rhombohedral LaNa3O3 [R-3] (temperature: 300) was studied in Boltzmann equation in r2SCAN, where its r2SCAN BTE lattice thermal conductivity at 300 K, averaged over x, y and z equals 2.91 W/mK, its r2SCAN BTE phonon thermal conductivity κph in the direction of poorest heat conduction at 300 K equals 2.23 W/mK, its ratio of maximum to minimum directional lattice thermal conductivity at 300 K from the Boltzmann transport equation with the r2SCAN functional equals 1.46, its mean relative phonon linewidth at 300 K (r2SCAN) equals 4.5 % and its off-diagonal fraction κOD/κL at 300 K (BTE, r2SCAN) equals 15.39 %. Within Boltzmann equation in r2SCAN, orthorhombic GaCdAgTe3 [C2221] (temperature: 300) is found to have a r2SCAN BTE lattice thermal conductivity at 300 K, averaged over x, y and z of 1.79 W/mK, a r2SCAN BTE phonon thermal conductivity κph in the direction of poorest heat conduction at 300 K of 1.55 W/mK, a ratio of maximum to minimum directional lattice thermal conductivity at 300 K from the Boltzmann transport equation with the r2SCAN functional of 1.30, a mean relative phonon linewidth at 300 K (r2SCAN) of 3.1 % and a r2SCAN coherence fraction κC/(κP + κC) at 300 K of 5.74 %. When Ga2Te3 (sphalerite, F-43m) is measured, the thermal conductivity is 0.469 W/(m K) (300 K, lattice part). Within Boltzmann equation in r2SCAN, monoclinic Ga2Te3 (gallium(III) telluride) [Cc] (temperature: 300, grain: 1) is found to have a r2SCAN BTE lattice thermal conductivity at 300 K, averaged over x, y and z of 3.27 W/mK, a r2SCAN BTE phonon thermal conductivity κph in the direction of poorest heat conduction at 300 K of 2.68 W/mK, a ratio of maximum to minimum directional lattice thermal conductivity at 300 K from the Boltzmann transport equation with the r2SCAN functional of 1.43, a mean relative phonon linewidth at 300 K (BTE, r2SCAN) of 1.10 %, an off-diagonal fraction κOD/κL at 300 K (BTE, r2SCAN) of 1.80 % and an orientationally averaged lattice thermal conductivity κ_lat for 1 nm grains at 300 K from the Boltzmann transport equation with r2SCAN of 0.253 W/mK. Within Boltzmann equation in r2SCAN+rVV10, orthorhombic Cd3SeS2 [Cmc21] (temperature: 300) is found to have a r2SCAN BTE lattice thermal conductivity at 300 K, averaged over x, y and z of 5.62 W/mK, a r2SCAN BTE phonon thermal conductivity κph in the direction of poorest heat conduction at 300 K of 5.23 W/mK, a ratio of maximum to minimum directional lattice thermal conductivity at 300 K from the Boltzmann transport equation with the r2SCAN functional of 1.18, a mean relative phonon linewidth at 300 K (BTE, r2SCAN) of 1.75 % and an off-diagonal fraction κOD/κL at 300 K (BTE, r2SCAN) of 2.28 %. When ZnTe (F-43m) is measured, the thermal conductivity is 0.18 W/(cm K), or 18 W/(m K) (300 K, lattice part). hexagonal zinc telluride [P63mc] (temperature: 300) was studied in Boltzmann equation in r2SCAN+rVV10, where its r2SCAN BTE lattice thermal conductivity at 300 K, averaged over x, y and z equals 17.09 W/mK, its r2SCAN BTE phonon thermal conductivity κph in the direction of poorest heat conduction at 300 K equals 16.97 W/mK, its ratio of maximum to minimum directional lattice thermal conductivity at 300 K from the Boltzmann transport equation with the r2SCAN functional equals 1.02, its mean relative phonon linewidth at 300 K (BTE, r2SCAN) equals 1.00 % and its off-diagonal fraction κOD/κL at 300 K (BTE, r2SCAN) equals 0.00 %. Within Boltzmann equation in r2SCAN, Na4CuO3 [Cc] (temperature: 300) (remark: without scattering by spins) is found to have a r2SCAN BTE lattice thermal conductivity at 300 K, averaged over x, y and z of 1.15 W/mK, a r2SCAN BTE phonon thermal conductivity κph in the direction of poorest heat conduction at 300 K of 1.05 W/mK and a ratio of maximum to minimum directional lattice thermal conductivity at 300 K from the Boltzmann transport equation with the r2SCAN functional of 1.18. Within Boltzmann equation in r2SCAN+rVV10, SiTeS [P-1] (temperature: 300) (remark: relaxed again to a volume 8% smaller than its try's) is found to have a r2SCAN BTE lattice thermal conductivity at 300 K, averaged over x, y and z of 3.36 W/mK, a r2SCAN BTE phonon thermal conductivity κph in the direction of poorest heat conduction at 300 K of 0.94 W/mK, a ratio of maximum to minimum directional lattice thermal conductivity at 300 K from the Boltzmann transport equation with the r2SCAN functional of 8.31, a mean relative phonon linewidth at 300 K (BTE, r2SCAN) of 1.72 % and an off-diagonal fraction κOD/κL at 300 K (BTE, r2SCAN) of 1.30 %. Within Boltzmann equation in r2SCAN, monoclinic GaPr3Se2 [C2/m] (temperature: 300) (remark: without scattering by electrons; metallic, and in good metals electrons carry most of the heat; the lattice part leaves out scattering by electrons, so may be too high) is found to have a r2SCAN BTE lattice thermal conductivity at 300 K, averaged over x, y and z of 9.98 W/mK, a r2SCAN phonon thermal conductivity κph in the direction of poorest heat conduction at 300 K of 9.05 W/mK and a ratio of maximum to minimum directional lattice thermal conductivity at 300 K from the Boltzmann transport equation with the r2SCAN functional of 1.21. orthorhombic WTaAgO6 [Pna21] (temperature: 300) was studied in Boltzmann equation in r2SCAN, where its r2SCAN BTE lattice thermal conductivity at 300 K, averaged over x, y and z equals 1.49 W/mK, its r2SCAN phonon thermal conductivity κph in the direction of poorest heat conduction at 300 K equals 1.39 W/mK, its ratio of maximum to minimum directional lattice thermal conductivity at 300 K from the Boltzmann transport equation with the r2SCAN functional equals 1.13, its mean relative phonon linewidth at 300 K (BTE, r2SCAN) equals 4.24 % and its off-diagonal fraction κOD/κL at 300 K (BTE, r2SCAN) equals 45.58 %. Within Boltzmann equation in r2SCAN, AlAsO3 [Pnma] (temperature: 300) is found to have a r2SCAN BTE lattice thermal conductivity at 300 K, averaged over x, y and z of 5.45 W/mK, a r2SCAN phonon thermal conductivity κph in the direction of poorest heat conduction at 300 K of 4.99 W/mK, a ratio of maximum to minimum directional lattice thermal conductivity at 300 K from the Boltzmann transport equation with the r2SCAN functional of 1.17, a mean relative phonon linewidth at 300 K (BTE, r2SCAN) of 3.08 % and an off-diagonal fraction κOD/κL at 300 K (BTE, r2SCAN) of 12.00 %. MgCdSi2P4 [I-4] (temperature: 300, grain: 50) was studied in Boltzmann equation in r2SCAN, where its r2SCAN BTE lattice thermal conductivity at 300 K, averaged over x, y and z equals 13.51 W/mK, its r2SCAN BTE phonon thermal conductivity κph in the direction of poorest heat conduction at 300 K equals 12.71 W/mK, its ratio of maximum to minimum directional lattice thermal conductivity at 300 K from the Boltzmann transport equation with the r2SCAN functional equals 1.09, its mean relative phonon linewidth at 300 K (BTE, r2SCAN) equals 0.74 %, its off-diagonal fraction κOD/κL at 300 K (BTE, r2SCAN) equals 0.76 % and its orientationally averaged lattice thermal conductivity κ_lat for 50 nm grains at 300 K from the Boltzmann transport equation with r2SCAN equals 4.05 W/mK. monoclinic GaY3Se2 [C2/m] (temperature: 300, grain: 20) was studied in Boltzmann equation in r2SCAN (remark: without scattering by electrons; metallic, and in good metals electrons carry most of the heat; the lattice part leaves out scattering by electrons, so may be too high), where its r2SCAN BTE lattice thermal conductivity at 300 K, averaged over x, y and z equals 11.97 W/mK, its r2SCAN BTE phonon thermal conductivity κph in the direction of poorest heat conduction at 300 K equals 10.58 W/mK, its ratio of maximum to minimum directional lattice thermal conductivity at 300 K from the Boltzmann transport equation with the r2SCAN functional equals 1.25 and its average lattice thermal conductivity at 300 K for a grain size of 20 nm (r2SCAN) equals 4.56 W/mK.